DFT results

## MgSiAs2(011) surface in C222, orthorhombic
r2SCAN results
γ_surf: 0.7 J/m2